Calculated properties

Neutral boron in an interstitial position in tetragonal Bi9 Ca1 La2 (P4/mmm) (24-atom supercell) was studied in HSE06 hybrid DFT, where its electronic DOS in a window of about ±0.4 eV centered on the Fermi energy equals 0.415 states/eV per atom.
Within r2SCAN+SOC, a neutral V-on-Hf antisite (site 2 of 3) in Hf3VC2As2 (P3m1) (32-atom cell, from the pure elements) (remark: doubtful: it includes the strain energy of another functional's geometry) is found to have a formation energy of 1.3 eV.
The (11-20) surface of InBi (P-6m2) (5.1 Å film) was studied in r2SCAN meta-GGA (remark: doubtful), where its work function φ equals 3.7 eV.
Within DFT (PBEsol), VCoSi (P63mc) is found to have an electronic DOS in a window of about ±0.2 eV centered on the Fermi energy of 0.357 states/eV per atom.
Within MVS, a thin film exposing the (100) face of Ir1 Sn4 (≈13 Å thick, Sn → Ga substitution at the outermost Sn sites) (remark: doubtful) is found to have an electronic DOS in a window of about ±0.2 eV centered on the Fermi energy of 0.500 states/eV per atom.
A (11-20) film of NbRuCo (about 8 Å thick, with Ni for the outermost Co) was studied in optPBE-vdW, where its electronic DOS in a window of about ±0.2 eV centered on the Fermi energy equals 0.910 states/eV per atom.
Within r2SCAN+rVV10, orthorhombic Cd2 Hg1 Te3(100) (Pmn2_1) (6.9 Å slab) is found to have an EA of 3.8 eV.
trigonal Mo1 Nb1 Ti1 (P3m1) was studied in DFT (PBEsol), where its elastic stiffness coefficient c13 equals 154.7 GPa, its elastic stiffness coefficient c33 equals 226.5 GPa, its elastic stiffness coefficient c44 equals 70.32 GPa, its Voigt-Reuss-Hill Poisson ratio ν_VRH equals 0.384, its vL (polycrystal) equals 5.529 km/s and its speed of sound (shear waves, polycrystal) equals 2.399 km/s.